Cd4PbTe5 (R3m, #160) by DFT-r2SCAN => average volume per atom 37 A^3/atom
ZnSnSb2 (I-42d), +3.6% biaxial strain in the (001) plane by PET-OMAD-S (machine-learned potential) => average volume per atom 32 A^3/atom
Ba3Sc2Cu2O5S2 (I4/mmm) by HISS => average volume per atom 17 A^3/atom
Ta4W2Mo3 (P-3m1, #164) by EAM (force field) => average volume per atom 17 A^3/atom
magnesium hexafluorostannate (MgSnF6) (R-3, #148) by PET-MAD-S 1.6 (machine-learned potential) => average volume per atom 13 A^3/atom
TiPtSi (F-43m, #216), external pressure of 2 GPa by DFT (LDA) => average volume per atom 16 A^3/atom
Ti4Cd3Hg (I4/mmm) by DFT-HSE06 => average volume per atom 19 A^3/atom
CuAuHgSiSe4 (I-4, #82) by DFT (LDA) => average volume per atom 23 A^3/atom
Ge2BiSbSe5 (Cm, #8), under uniaxial strain of +1% in the [100] direction by SevenNet-0 (machine-learned potential) => average volume per atom 28 A^3/atom
Lu2AsBi (R-3m, #166), biaxially strained by -1.2% in the (0001) plane by HISS => average volume per atom 26 A^3/atom
niobium monoselenide (NbSe) (P-6m2, #187) by rev-vdW-DF2 => average volume per atom 18 A^3/atom
AgCa2GaTe4 (I-42m, #121) by MACE-MPA-0 (machine-learned potential) => average volume per atom 39 A^3/atom